RhSi (space group Pnma), rearranged defect that began as C on Rh's site
functional: LAK + defect scattering theory
remark: not checked against measurements; only the initial slope, as a whole at.% may add far less; a host atom left its site as it relaxed
Δρ_0,avg/c in the dilute limit: 294 μΩ cm per at.%

CuAl₂ (space group I4/mcm), pair made of a vacancy on the Cu sublattice and the C interstitial (V_Cu–Cᵢ)
functional: LAK + defect scattering theory
remark: not checked against measurements
Δρ_0,avg/c in the dilute limit: 12.6 μΩ cm per at.%

Ni₂Al₃ (space group P3̄m1), pair made of a vacancy on the Al sublattice and the Ru interstitial (V_Al–Ruᵢ), vacancy on the 2d Al site, in a hole beside the vacant site
functional: RPBE + defect scattering theory
remark: not checked against measurements
Δρ_0,avg/c in the dilute limit: 26.2 μΩ cm per at.%